First-principles data

Compound & Symmetry & Functional & Remark & Magnetic moment [μB/atom] \\
\hline
Y2Mg2S5 & Cmcm, orthorhombic & r2SCAN+rVV10 & - & 0.00 \\
CsTe2O6 & R-3m, rhombohedral & DFT (PBE) & - & 0.00 \\
CaCo5 & P6/mmm, hexagonal & r2SCAN meta-GGA & - & 1.46 \\
PtRhO4 & P2/m & r2SCAN meta-GGA & the magnetic order is undecided & 0.17 \\
CaBi3O4Te2 & Cmcm & r2SCAN meta-GGA & - & 0.00 \\
LaScAs2 & R-3m & DFT (PBE) & - & 0.00 \\
Li2TeBr6 & P-31m, trigonal & r2SCAN+rVV10 & - & 0.00 \\
RbNiPO4 & Pna2_1, orthorhombic & r2SCAN+U & - & 0.00 \\
MgFeSn4 & I422, tetragonal & DFT (PBEsol) & - & 0.31 \\
WF3 & P63/mcm & r2SCAN+rVV10 & - & 0.00 \\
As4O9 & R-3m, rhombohedral & r2SCANh & - & 0.00 \\
Rb2LiFeCl6 & Fm-3m, cubic & r2SCAN+U+rVV10 & - & 0.00 \\
cubic CsFeO2 & - & r2SCAN+rVV10 & - & 0.00 \\
Li3SbS4 & P-43n, cubic & r2SCAN meta-GGA & - & 0.00 \\
RbCuAlF6 & P4mm & r2SCAN meta-GGA & - & 0.00 \\
Cs4Sc3F13 & P4/mmm & r2SCAN meta-GGA & - & 0.00 \\
Pt4CuAl3 & Im-3m & r2SCAN meta-GGA & - & 0.00 \\
Heusler TiMnCo2 & - & r2SCAN meta-GGA & - & 1.25 \\
CsNaTe & P63/mmc & r2SCAN meta-GGA & - & 0.00 \\
MoSeI & F-43m, cubic & r2SCAN meta-GGA & - & 0.00 \\
LaPdBi & P63mc & r2SCAN+rVV10 & - & 0.00 \\
RbTiCl4 & Cmc2_1, orthorhombic & r2SCAN+U+rVV10 & - & 0.00 \\
ZrIn2 & I4_1/amd, tetragonal & r2SCAN meta-GGA & - & 0.00 \\
EuRhGa3 & Cmcm, orthorhombic & r2SCAN meta-GGA & - & 0.00 \\